First-principles data

a free-standing (101) film of 5 cation layers cut from tetragonal (P42/nmc) Hf0.5Zr0.5O2 (indexed on a 3.6 × 3.6 × 5.2 Å cell, Hf and Zr in alternate planes, with 1 H2O taken up on each face per 45 Å² cell) was studied in r²SCAN+rVV10 (remark: this method missed its lab check; the bare film is only metastable), where its energy change from the bare film (per H2O taken up, negative if favorable) equals -1.810 eV. Within r²SCAN+rVV10, a free-standing (011) film of 8 cation layers cut from polar orthorhombic (Pca21) HfO2 (polar axis c, with 1 × (NH2⁻ added on the positive face and H⁺ added on the negative face) per 37 Å² cell) (remark: not checked against measurements; the bare film is only metastable) is found to have an energy change from the bare film (per pair of charges put on the faces, taking up NH3, negative if favorable) of -2.531 eV. a free-standing (010) slab of polar orthorhombic (Pca21) ZrO2 with 6 cation layers (polarization along c, NH3 adsorbed on both sides, 1 per side per 27 Å² surface cell) was studied in PBEsol on r²SCAN+rVV10 geometries (remark: not checked against measurements; the bare film is only metastable), where its energy change from the bare film (per NH3 taken up, negative if favorable) equals -1.422 eV.